First-principles data

clean (100) surface of ZrN, etch step XeF2(g) → 2 F (each on 1 Zr) + Xe (near the surface, with no covalent bond to it) (XeF2 breaking its Xe-F bond), 1.36 nm^2 surface supercell / rev-vdW-DF2//r2SCAN+rVV10 (remark: not checked against measurements; its electronic state is in doubt) / reaction energy with the separated reactants as the zero of energy: -8.60 eV
CdTe (cadmium telluride), P–H complex (P_Te–H_i), charge 0, atom: P with 1 H at 1.43 Å and 3 Cd at 2.54 Å, part of the defect / PBEsol ΔSCF on r2SCAN geometries (remark: such values missed their lab check, which had only other elements) / P 2p core-level binding energy shift relative to substitutional P on the Te site in charge state -1: 0.90 eV
hexagonal lanthana [P-3m1], Co on the La site (Co_La), μ_tot(q = +1) = 5 μB, μ_tot(q = 0) = 4 μB / HISS (remark: the host also self-traps holes; such barriers missed their lab check, and real ones can be far lower) / ΔEb for hole capture, q = 0 (classical, from potential energy curves along the configuration coordinate): 0.00 eV / non-radiative hole-capture barrier by Marcus theory, starting from charge state 0: 0.00 eV
the reaction H2* → 2 H* on Rh(111) precovered with 2.5 Me-amd per nm², 1.57 nm² cell, Me-amd: N,N'-dimethylacetamidinate / RPBE//rev-vdW-DF2 (remark: the clean surface's cell may differ in width) / transition-state energy relative to that on the clean surface, both referenced to the gas phase: 0.18 eV
B_C + H near the 4H-SiC/SiO2 interface (polar faces), depth 1.3 Å in the 4H-SiC, SiO2 on Si-face (0001), interface 1 / HISS (remark: one site in one model; its depth differs with its charge; not checked against measurements) / hydrogen binding energy (positive when bound, relative to the free atom) for a charge-conserving reaction at q = 0: 3.40 eV / binding energy of H relative to the gas-phase atom (Fermi energy at the valence-band maximum of 4H-SiC, positive if favourable): 3.71 eV / binding energy with respect to free atomic hydrogen for a mid-gap Fermi level in 4H-SiC (positive means favourable): 2.47 eV / Eb vs. free H atom (EF = Ec of 4H-SiC, > 0 if bound): 0.64 eV
an O vacancy near the interface of amorphous HfO2 on amorphous SiO2 (model 2), 5.4 Å into the amorphous HfO2 from interface 1, total charge 0, reaction: among the atoms of the O vacancy + H2, a step that breaks Hf-H, Hf-H, Hf-H and Hf-O and forms Hf-H, Hf-H, Hf-O, Hf-H and Hf-O / HSE06 hybrid DFT (remark: one path at one site in one model; not checked against measurements) / EIS − E(site⁰) − E(H2, gas): -1.50 eV / final-state energy relative to the isolated neutral site and gas-phase H2: -1.48 eV
HfO2 (amorphous, surface OH: 6.7 nm⁻²), band of the symmetric Hf-O stretch of OH bonded to two Hf (mixed with the Hf-O stretch of OH bonded to Hf; one mode per cell) at the reacting site before the step O-H* + MoO2Cl2 → O-MoO2Cl* + HCl, supercell cross-section 1.2 nm² / r2SCAN+rVV10 (remark: not checked against measurements; one small patch, and a learned potential made the glass; less sure, as it couples to atoms that were held) / infrared intensity I⊥ (per cell, field perpendicular to the surface plane): 19 km/mol
CaF2 (calcium fluoride) [Fm-3m], O–vacancy complex (O_F–V_F), charge +1, C2v symmetry, local vibrational mode: the only one / r2SCAN meta-GGA (remark: may lie within the host's longitudinal optical band) / harmonic vibrational wavenumber: 448 cm⁻¹
bare W(110), O atom (bonded to S) of intact adsorbed MeSO3H, coverage 0.88 per nm² / PBEsol ΔSCF on r2SCAN+rVV10 geometries (remark: not checked against measurements; at best metastable, as a reacted form is lower; a charge-transfer final state, so the main line may lie higher) / core-level O 1s binding-energy shift (relative to O bonded to S in gaseous MeSO3H, after adding the adsorbate-free surface's work function): -1.03 eV
Pca2_1 ZrO2 (001) slab in vacuum (6 cation layers), c-axis polarization, (1×2) surface cell, passivated with 2 OH⁻ at the positive polar face and 2 H⁺ at the negative polar face, 1 La on Zr sites plus 1 F on O sites in a 53 Å² cell, dopants in the top cation layer at the positive polar face / LDA on r2SCAN+rVV10 geometries (remark: not checked against measurements; sensitive to the arrangement of H) / change in vacuum-level offset upon doping (positive-polarization face minus negative-polarization face): 0.12 eV
paraguanajuatite (bismuth(III) selenide), Cr interstitial (Cr_i), Δμi = 0 for all elements, relative to the elemental phases / rev-vdW-DF2 with HSE06 band edges (remark: a lower state may be missing; not checked against measurements) / defect formation enthalpy with the Fermi energy at midgap: 0.02 eV / energetically most favorable charge state, Fermi level halfway between VBM and CBM: 3 e
indium gallium oxide (amorphous, 1 In per 5 Ga), O atom (bonded to 1 In and 2 Ga; to 1 In and 3 Ga without the defect; 2.86 Å from the defect) at an O vacancy (charge 0; the missing O was bonded to 1 In and 2 Ga; nearest metals In at 1.8 Å, Ga at 1.8 Å, Ga at 3.0 Å, Ga at 3.1 Å and Ga at 3.5 Å) / LAK on r2SCAN geometries (remark: such values missed their lab check; a learned potential made the glass) / electric quadrupole coupling constant C_Q of the O-17 nucleus: 2.80 MHz
product complex (PC) for RhCl2I + HI → RhClI2 + HCl (protolysis, gas phase), triplet spin state / ωB97X-D3(BJ) / r(H–Cl) for the bond made in the reaction: 1.30 Å / Mayer bond order of the H–Cl bond formed in the reaction: 0.90
aqueous Si-Ge scission with F⁻ as the etching species (SiH2(GeH3)-GeH3 cluster for SiGe), plus 2 explicit H2O, etchant conc. 1 M, proceeding associatively / ωB97M-V/C-PCM//B3LYP-D4 (remark: this method missed its lab check) / G(product complex) − G(separated reactants) at 25 °C: -34.6 kJ/mol
Mo(110)/w-Al0.67Sc0.33N(0001)/Mo(110) capacitor in short circuit, 8 cation planes thick, ordered alloy with zigzag chains of the rarer cation, at +1% biaxial strain, bcc Mo strained to fit the film, abrupt single-domain model, at the interface that the polarization points toward / r2SCAN+rVV10 (remark: not checked against measurements) / number of contacts per unit area between film N and electrode Mo atoms: 1.2 per nm² / min. contact length (film N to electrode Mo): 2.68 Å / average length of interfacial contacts between N atoms of the film and Mo atoms of the electrode: 2.68 Å / number of contacts per unit area between film Al and electrode Mo atoms: 18.9 per nm² / min. contact length (film Al to electrode Mo): 2.74 Å / average length of interfacial contacts between Al atoms of the film and Mo atoms of the electrode: 2.98 Å
Cu diffusion along the coincidence interface of Ru(0001) with Ti(0001), near-coincidence match 16:13, rotated through 13.9°, Ti layer strained in plane by 2.2% and 2.2% / r2SCAN meta-GGA (remark: this method missed its lab check; an idealized interface; metastable, as the host can rebuild around the defect) / diffusion activation energy along [2-1-10], including any defect formation: 1.91 eV / diffusion activation energy along [01-10], including any defect formation: 1.91 eV / activation energy difference relative to bulk diffusion, along the easiest direction: -2.84 eV / activation energy in the easiest direction minus the bulk value, plus the segregation energy: -3.44 eV
β-gallium(III) oxide, P on the O site (P_O), O site with Ga coordination number 3 and average bond distance 1.87 Å, supercell moment 1 μB for charge +2, 0 μB for charge +1, metastable atomic arrangement for charge +2 / DD-r2SCAN (remark: one charge is never the lowest (negative U); such values missed their lab check) / Franck–Condon shift dFC in charge state +2, from the geometry of charge state +1: 1.09 eV / mean number of phonons emitted (Huang–Rhys factor) on relaxing in charge state +2 from the charge +1 geometry: 28 / effective mode energy in charge state +2, one-dimensional +2/+1 configuration coordinate: 32 meV / Franck–Condon shift dFC in charge state +1, from the geometry of charge state +2: 1.29 eV / mean number of phonons emitted (Huang–Rhys factor) on relaxing in charge state +1 from the charge +2 geometry: 31 / effective mode energy in charge state +1, one-dimensional +2/+1 configuration coordinate: 36 meV
V_O near the a-La2O3/a-HfO2 interface, d = 2.2 Å from interface 2 into a-HfO2, local coordination 4 × Hf / HSE06 hybrid DFT (remark: one site in one model; a metastable level; this method missed its lab check) / defect level (+1/0) above EV of a-La2O3: 3.22 eV / CTL (+1/0) depth below the a-La2O3 CBM: 1.50 eV / defect level (+1/0) above EV of a-HfO2: 3.97 eV / CTL (+1/0) depth below the a-HfO2 CBM: 1.59 eV
h-BN [P63/mmc], N on B's site, net spin 0 μB at charge +2 and 1 μB at charge +1 / r2SCAN + one-dimensional multiphonon theory with HSE06 coupling (remark: one charge would lose its carrier to a band; the repulsion is overstated; such values missed their lab check badly, and real capture can be far faster) / hole trapping cross-section at room temperature, direct multiphonon mechanism, trap charge +1 before capture: 1.2e-23 cm²
Mg_4 cluster on the bare (0001) surface of θ-TaN with Ta as the outermost layer, lowest in energy among the flat-lying isomers / DFT (PBEsol) / shortest Mg-Mg distance in the cluster: 3.08 Å / nearest-neighbour distance to surface Ta: 2.83 Å / cluster charge by Bader (QTAIM) partitioning: 3.36 e / net spin magnetization of the cluster by Hirshfeld partitioning: 0.0 μ_B / E_adh, frozen free-cluster reference (positive = bound): 8.35 eV
CoSi2(111) (bare, Si-Co-Si termination), surface Co atom (bonded to 5 Si, and to O of the adsorbate; 0.5 Å below the adsorbate-free surface's top heavy atom) beside reacted RuO4 (split into O3Ru (on Co and Si) and O (on Co and Si)), θ = 0.91 nm⁻² / PBEsol ΔSCF on r2SCAN+rVV10 geometries (remark: its lab check passed, but had no case like this; its calibration, in a metal, may not carry over; other products may be lower) / Co 2p3/2 core-level binding energy (CLBE, Fermi-level reference, aligned to one measured peak): 778.25 eV
gaseous Sn(N(CH3)2)3Cl / ωB97X-D3(BJ) / μ_tot: 1.66 D
gaseous InMeI, name: iodo(methyl)indium / binary-encounter-Bethe (BEB) theory on G0W0 levels//ωB97X-D3(BJ) (remark: not checked against measurements) / electron-impact TICS at 50 eV: 13.6 Å² / electron-impact TICS at 70 eV: 13.7 Å² / electron-impact TICS at 100 eV: 12.8 Å² / electron-impact TICS at 200 eV: 9.79 Å² / electron-impact TICS at 500 eV: 5.69 Å² / electron-impact TICS at 1000 eV: 3.45 Å²
monoclinic zirconium dioxide [P2_1/c], Ga–Hf complex (Ga_Zr–Hf_Zr), charge 0, spin 1/2, about C1 symmetry, nucleus: Zr with 7 O at 2.05 to 2.29 Å, 2.29 Å from the atom with the most spin / r2SCAN on HSE06 geometries (remark: a lower, rearranged state exists; the isotropic part lacks core polarization; in a test radical the isotropic part was over 25% off the all-electron value) / Zr-91 spin-dipolar hyperfine constant A_dip (A∥ = A_iso + 2A_dip): 0.59 MHz